1. bixbyite In2O3 exposing an adsorbate-free (111) plane, intact adsorbed hexafluoroacetylacetone (enol), 0.56 nm⁻² coverage: r2SCAN on r2SCAN+rVV10 geometries vacuum level (VL) shift due to the adsorbate, referenced to the adsorbate-free surface 0.35 eV
2. clean, symmetrically dimerized (2×1) diamond(100) surface, intact adsorbed acetylacetone (enol), 0.99 nm⁻² coverage: r2SCAN on r2SCAN+rVV10 geometries (remark: at best metastable, as a reacted form is lower) vacuum level (VL) shift due to the adsorbate, referenced to the adsorbate-free surface -0.52 eV
3. p(2×2) asymmetric-dimer reconstruction of clean Ge(100), intact adsorbed O2, 0.78 nm⁻² coverage: r2SCAN on r2SCAN+rVV10 geometries (remark: at best metastable, as a reacted form is lower) vacuum level (VL) shift due to the adsorbate, referenced to the adsorbate-free surface 0.50 eV
4. AlN(0001) with a 3:4 ratio of adsorbed F to top-layer Al, intact adsorbed EtSH, 1.00 nm⁻² coverage: r2SCAN on r2SCAN+rVV10 geometries (remark: the slab has an unscreened polarization field; a bond of the surface opens) vacuum level (VL) shift due to the adsorbate, referenced to the adsorbate-free surface -0.01 eV
5. hydroxylated monoclinic ZrO2 (-111) facet with 4.5 μ-OH groups per nm², intact adsorbed HBr, 0.75 nm⁻² coverage: r2SCAN on r2SCAN+rVV10 geometries (remark: at best metastable, as a reacted form is lower) vacuum level (VL) shift due to the adsorbate, referenced to the adsorbate-free surface -0.19 eV
6. pristine Cu2O(111), intact adsorbed SiMe2(NMe2)2, 0.81 nm⁻² coverage: r2SCAN on r2SCAN+rVV10 geometries (remark: another termination may be more stable; the surface is metastable, as it has a lower form) vacuum level (VL) shift due to the adsorbate, referenced to the adsorbate-free surface -1.36 eV
7. β-phase Ga2O3 (010) facet with a hydroxyl layer of 5.8 terminally bound and 5.8 bridge-bonded OH per nm², adsorbed product of the step O-H* + AlMe3 → O-AlMe2* + CH4, 0.73 nm⁻² coverage: r2SCAN on r2SCAN+rVV10 geometries (remark: the product may have lower forms) vacuum level (VL) shift due to the adsorbate, referenced to the adsorbate-free surface 0.36 eV
8. F- and NH-terminated amorphous Si3N4 (4.3 and 4.3 per nm², respectively), intact adsorbed AlCl3, 0.86 nm⁻² coverage: r2SCAN on r2SCAN+rVV10 geometries (remark: one small patch, and a learned potential made the glass; the surface is metastable, as it has a lower form) vacuum level (VL) shift due to the adsorbate, referenced to the adsorbate-free surface 1.42 eV